DFT results

| compound | case | theory | magnetic moment [μB per atom] |
|---|---|---|---|
| hexagonal Gd2O3 | (0001) face, d_slab = 6.0 Å | WC | 2.80 |